DFT results

According to HSE06 on r2SCAN geometries, an O atom (bonded to 2 In and 2 Zn; 2.86 Å from the defect) at an O vacancy holding one H (charge +1; as H on metal; the missing O was bonded to 1 In, 1 Ga and 2 Zn; nearest metals Zn at 2.1 Å, Ga at 2.1 Å, In at 2.1 Å, Zn at 2.3 Å and Zn at 3.3 Å) in amorphous InGaZnO4 (remark: such values missed their lab check; a learned potential made the glass; the sign means little, as η is near 1) has a ¹⁷O C_Q of -2.02 MHz.
According to r2SCAN+rVV10, a surface Co atom (bonded to 9 Co, and to S of the adsorbate; 0.1 Å above the adsorbate-free surface's top heavy atom; one of 2 alike) beside reacted MeSH (split into CH3S (on Co) and H (on Co)) on bare Co(0001) (coverage 1.19 per nm²) (remark: other products may be lower) has a Co-Co bond length (min) of 2.41 Å, a length of the longest cobalt–cobalt bond of 2.60 Å and a cobalt–sulfur bond distance to the adsorbate of 2.18 Å.
According to transition-state theory on optB88-vdW//r2SCAN+rVV10, tetrakis(dimethylamido)molybdenum adsorbed on a full inhibitor layer of bis(dimethylamino)dimethylsilane (bound by SiMe2(NMe2)2 → SiC4H12N* + C2H6N*; 1.3 per nm²) on clean tungsten (110) surface (1.48 nm² cell) (remark: not checked against measurements; with estimated vibrations) has a log10(k_des/s⁻¹) for molecular desorption at 150 °C of 10.0, a log10(k_des/s⁻¹) for molecular desorption at 250 °C of 11.6 and a log10(k_des/s⁻¹) for molecular desorption at 350 °C of 12.7.
According to r2SCAN+rVV10, (Y, Ta) co-doped monoclinic ZrO2 (P21/c) with 3.12% Y and 3.12% Ta on the cation sites (stress-free, one quasi-random Zr30YTaO64 cell) (remark: not checked against measurements) has a K_VRH of 165 GPa and a VRH shear modulus of 93 GPa.
At the rev-vdW-DF2 level, F in place of one Cu atom 1.0 Å below the Al-terminated θ-CuAl2(001) surface (F relaxes off the site) shows a height h of F above the top atoms of the bare surface of 0.93 Å, a deviation of the fluorine atom from the regular lattice position of 2.21 Å, a shortest d(F–Al) of 1.87 Å, an AIM atomic charge q_F of -0.99 e and a maximal displacement magnitude among host atoms of 0.37 Å.
According to r2SCAN+rVV10, PCl3 adsorbed on bare Cu(111) (coverage 1.14 per nm², intact) (remark: at best metastable, as a reacted form is lower in r2SCAN+rVV10) has a Bader net charge on the adsorbed molecule or its fragments of -0.09 e and an adsorbate-induced work-function shift, Δφ of -0.27 eV.
At the HSE06 level, interstitial O complexed with interstitial O in beta-Ga2O3 (charge +1, spin 1/2, about C1 symmetry, nucleus: O with 1 O at 1.31 Å and 1 Ga at 2.02 Å, part of the defect and with the most spin) (remark: this charge is never the stable one) shows a p-orbital spin population in the atom's PAW sphere of 0.450 electrons.
According to ωB97M-V//ωB97X-D3(BJ), bond scission in a free Sb(NH2)2 molecule to form Sb(NH2) and NH2 (remark: not checked against measurements; a ground state's spin is unsure) has an energy required to break the bond at T = 0 K of 2.62 eV.
According to r2SCAN+rVV10, perovskite BaTiO3 with 7 Ti replaced by Sn in a supercell of 8 formula units (one quasi-random cell, stress-free, space group Pm-3m) (remark: not checked against measurements) has an average Ba–ligand bond length of 2.902 Å, a shortest nearest-neighbour bond length at Ba sites of 2.883 Å, an effective coordination number of Ba of 12.0, a largest deviation of Ba from its ideal lattice site of 0.02 Å, an average Sn–ligand bond length of 2.059 Å and a shortest nearest-neighbour bond length at Sn sites of 2.048 Å.
At the PBE0-D3(BJ)//ωB97X-D3(BJ) level, the gas-phase ion-pair process e⁻ + MoCl3(NH2) → MoCl3⁺ + NH2⁻ + e⁻ (remark: not checked against measurements) shows an E_th (thermochemical, 0 K) of 11.47 eV.
At the HSE06 on r2SCAN+rVV10 geometries level, monoclinic (P21/c) HfO2 (clamped to the polar phase's (001) plane at -2% biaxial strain, in its own lowest orientation) (remark: not checked against measurements) shows a total energy relative to the ferroelectric orthorhombic (Pca2_1) film of -56.7 meV per formula unit.
According to HSE06, substitutional vanadium at the W site with an adjacent H adatom in free-standing monolayer 2H-WSe2 (remark: the carrier is lower when delocalised; the same atoms are lower as another defect; such values missed their lab check) has a (+/0) donor level above the valence band of -0.26 eV, a (+/0) donor level below the conduction band of 2.34 eV and a CTL (+1/0) w.r.t. vacuum of -5.74 eV.